DFT results

Neutral xenon at an interstitial site in Sr4AuZn3 (space group Pmm2) (32-atom cell) was studied in HSE12s, where its D(E) averaged from about 0.4 eV below to about 0.4 eV above EF equals 0.661 states/eV per atom. Within PET-OMat-S (machine-learned potential), Rh4NiZnIn2 (space group P4/mmm) is found to have an elastic tensor component C44 of 88.13 GPa and a Poisson's ratio (Voigt–Reuss–Hill average) of 0.343. a (101)-oriented Nb2Si surface (space group I4/mcm) (9.8 Å film) was studied in HSE06, where its work function Φ equals 3.82 eV. Pb substituting for Al in elpasolite Rb2NaAlF6 (space group Fm-3m) (1 in 4) was studied in PBEsol, where its total magnetization of the cell equals 1 Bohr magnetons and its maximum spin magnetic moment on a single atom equals 0.298 Bohr magnetons. A slab cut parallel to the (11-20) plane of PtAu3 (about 7 Å thick ({110} on the underlying cubic axes), with Li for the outermost Au) was studied in r2SCAN (remark: doubtful), where its D(E) averaged from about 0.2 eV below to about 0.2 eV above EF equals 0.382 states/eV per atom. Within r2SCAN-L, Sc2AuGa3 (space group P3m1) is found to have a calculated bandgap of 0.00 eV. Within HSE06, ScZr12Al3 (space group P4/mmm) is found to have a D(E) averaged from about 0.4 eV below to about 0.4 eV above EF of 0.787 states/eV per atom. Al3Ga3NP3As2 (space group Pm) was studied in GFN1-xTB (tight binding), where its VRH shear modulus G equals 34.62 GPa, its Hill-averaged Young's modulus equals 88.88 GPa, its Γ-point frequency of the computational cell's topmost phonon branch equals 437.5 cm^-1, its mixing enthalpy with respect to Pm Ga6NP3As2 and Pm Al6NP3As2 equals -40.71 meV/atom, its Poisson's ratio (Voigt–Reuss–Hill average) equals 0.284 and its estimated Vickers hardness (empirical correlation) equals 5.227 GPa. A substitutional niobium impurity at the vanadium site in TiV2Si6 (space group C222) (1 in 8) was studied in HSE06, where its D(E) averaged from about 0.4 eV below to about 0.4 eV above EF equals 0.252 states/eV per atom. A substitutional silicon impurity at the tin site (next to 3 Au and 1 Sb) in Au2Sn2Sb (space group Cmc2_1) (1 in 12) was studied in PBEsol, where its D(E) averaged from about 0.4 eV below to about 0.4 eV above EF equals 0.386 states/eV per atom. Neutral antisite sodium on the bismuth sublattice (11-fold site) in CsNa5Bi2 (space group P3m1) (32-atom cell) was studied in PBEsol+D3, where its total magnetization of the cell equals 0.084 Bohr magnetons and its maximum spin magnetic moment on a single atom equals 0.009 Bohr magnetons. Within r2SCAN, RhSnPb (space group Ima2) is found to have a D(E) averaged from about 0.4 eV below to about 0.4 eV above EF of 0.459 states/eV per atom and a mixing enthalpy with respect to I4/mcm RhSn2 and I4/mcm RhPb2 of 20.27 meV/atom. Pd9NiSn2 (space group P4/mmm) was studied in PBEsol (remark: not the ground state; doubtful), where its cell parameter a equals 3.953 angstrom and its c-axis lattice parameter equals 11.52 angstrom. Within M11, a substitutional antimony impurity at the sulfur site (site 3 of 3) in CsAgTeS3 (space group P2_1/c) (1 in 12) (remark: doubtful: a hybrid seldom loses a moment, so this one has probably kept a false state from its start) is found to have a calculated maximum gap around the Fermi energy of 2.920 eV, a calculated HOMO-LUMO gap of 0.000 eV, a total magnetization of the cell of 0.000 Bohr magnetons and a maximum spin magnetic moment on a single atom of 0.000 Bohr magnetons. When undoped CsAgTeS3 (β-KAgTeS3 type) is measured, the band gap is 2.4 eV. The (100) surface of Ba2Cu2O3 (space group C2/m) (19.4 Å film) was studied in r2SCAN+D4, where its E_vac − E_VBM equals 3.46 eV. Zr3MoW (space group Cmcm) was studied in r2SCAN, where its average distance between Mo and its 8 nearest neighbours equals 2.887 angstrom. a (110)-oriented Pb2Sn4S3Se3 surface (space group P2/m) (3.6 Å film) was studied in HSE06, where its E_vac − E_CBM equals 3.85 eV. Within HSE06, W substituting for Ti in Sn2TiO4 (space group P42/mbc) (1 in 4) (remark: doubtful) is found to have a total magnetization of the cell of 0.000 Bohr magnetons. A neutral O vacancy (site 4 of 7) in H2Ti6O13 (space group C2/m) (42-atom cell) was studied in PBEsol+DMFT (remark: doubtful: differences from other cells or methods may come from unequal k-meshes, smearings or other settings), where its largest persistent d-electron local moment in the paramagnet equals 0.836 Bohr magnetons and its max. instantaneous d moment equals 1.384 Bohr magnetons. An ultrathin sheet of boron monoselenide (space group Fmm2) (2 layers) was studied in revTPSS (remark: doubtful: the result may owe much to the strain of another method's geometry), where its E_vac − E_CBM equals 3.07 eV. Within MS-B86bl, a (001)-oriented Zr2Ti2C3 surface (space group C2/m) (15.8 Å film) is found to have a work function Φ of 3.16 eV. Within MS-PBEl, a (101)-oriented Zr4Ag surface (space group I4/mmm) (9.4 Å film) is found to have a work function Φ of 3.27 eV. Within HSEsol, a (001)-oriented K2MgH4 surface (space group I4/mmm) (20.1 Å film) is found to have an E_vac − E_CBM of 0.69 eV. Within r2SCANh, Ge6SSeTe4 (space group P3m1) is found to have a calculated maximum gap around the Fermi energy of 0.763 eV and a calculated HOMO-LUMO gap of 0.763 eV.